First-principles data

Mg<sub>2</sub>AlF<sub>7</sub> [C2/m] by DFT (r2SCAN) → G-modulus 28 GPa, Young's modulus (Y) 73 GPa
PbGdFeTiO<sub>6</sub> [Pc] by DFT (r2SCAN) → G-modulus 77 GPa, Young's modulus (Y) 202 GPa
GeS2 [P-4m2] by DFT (r2SCAN) → G-modulus 14 GPa, Young's modulus (Y) 34 GPa; vs experimental value: GeS2 (amorphous): shear modulus = 8.9 GPa, Young's modulus = 20 GPa
Cd2PCl [I-42d] by r2SCAN+rVV10 → G-modulus 8 GPa, Young's modulus (Y) 23 GPa
YMgPt<sub>2</sub> [P4/mmm] by DFT (r2SCAN) → G-modulus 38 GPa, Young's modulus (Y) 102 GPa
wurtzite CdTe by DFT (r2SCAN) → G-modulus 14 GPa, Young's modulus (Y) 37 GPa; vs experimental value: CdTe (F-43m): shear modulus = 14.2 GPa; CdTe (zincblende, F-43m): Young's modulus = 37 GPa
VMoO5F [Pc] by r2SCAN+U → G-modulus 36 GPa, Young's modulus (Y) 81 GPa
Cd<sub>2</sub>ZnAs<sub>6</sub> [F222] by r2SCAN+rVV10 → G-modulus 25 GPa, Young's modulus (Y) 64 GPa
Ba<sub>4</sub>Pd [I4/mmm] by r2SCAN+rVV10 → G-modulus 8 GPa, Young's modulus (Y) 19 GPa
CuRhO2 [P63/mmc] by r2SCAN+U → G-modulus 46 GPa, Young's modulus (Y) 127 GPa
Na2BaMo2O8 [C2/c] by DFT (r2SCAN) → G-modulus 17 GPa, Young's modulus (Y) 45 GPa
SrCa<sub>4</sub>Ir [I4/m] by DFT (r2SCAN) → G-modulus 12 GPa, Young's modulus (Y) 30 GPa
Zn<sub>3</sub>BeSi<sub>2</sub>O<sub>8</sub> [R3] by DFT (r2SCAN) → G-modulus 46 GPa, Young's modulus (Y) 125 GPa
Li<sub>7</sub>I<sub>6</sub>Br [R3] by DFT (r2SCAN) → G-modulus 6 GPa, Young's modulus (Y) 16 GPa
NaY3Se4 [Pm-3m] by DFT (r2SCAN) → G-modulus 43 GPa, Young's modulus (Y) 109 GPa
Nb<sub>6</sub>CuCd [Pm-3] by DFT (r2SCAN) → G-modulus 56 GPa, Young's modulus (Y) 150 GPa
InS [R-3m] by r2SCAN+rVV10 → G-modulus 17 GPa, Young's modulus (Y) 43 GPa
YZrTaN<sub>4</sub> [Pnma] by DFT (PBEsol) → G-modulus 67 GPa, Young's modulus (Y) 176 GPa
cubic K2SiF6 [Fm-3m] by DFT (r2SCAN) → G-modulus 12 GPa, Young's modulus (Y) 31 GPa
NiMn<sub>5</sub>N<sub>5</sub> [C2/m] by DFT (r2SCAN) → G-modulus 114 GPa, Young's modulus (Y) 280 GPa
GeSi3S8 [P-4] by r2SCAN+rVV10 → G-modulus 21 GPa, Young's modulus (Y) 52 GPa
Ni<sub>4</sub>SiP<sub>7</sub> [R3] by DFT (r2SCAN) → G-modulus 74 GPa, Young's modulus (Y) 191 GPa
Cs2CoTeO6 [P-3m1] by r2SCAN+U → G-modulus 17 GPa, Young's modulus (Y) 45 GPa
Y3N2F2 [Cmcm] by r2SCAN+D4 → G-modulus 53 GPa, Young's modulus (Y) 135 GPa
Ca4ThIr [I4/m] by DFT (r2SCAN) → G-modulus 17 GPa, Young's modulus (Y) 42 GPa
CdZnAs<sub>2</sub> [Pca2<sub>1</sub>] by r2SCAN+rVV10 → G-modulus 28 GPa, Young's modulus (Y) 73 GPa
YAgCu<sub>4</sub>O<sub>8</sub> [I-4] by DFT (r2SCAN) → G-modulus 52 GPa, Young's modulus (Y) 139 GPa
RbCuTeS<sub>3</sub> [P2<sub>1</sub>3] by r2SCAN+rVV10 → G-modulus 6 GPa, Young's modulus (Y) 16 GPa
Mg3TiWN5 [Cm] by DFT (r2SCAN) → G-modulus 148 GPa, Young's modulus (Y) 346 GPa
HfZr<sub>3</sub>O<sub>6</sub>S<sub>2</sub> [Pcca] by DFT (r2SCAN) → G-modulus 90 GPa, Young's modulus (Y) 233 GPa
Be<sub>2</sub>Sn<sub>2</sub>As<sub>3</sub>P [C2] by DFT (r2SCAN) → G-modulus 49 GPa, Young's modulus (Y) 119 GPa
MgNi [Pm-3m] by DFT (r2SCAN) → G-modulus 51 GPa, Young's modulus (Y) 131 GPa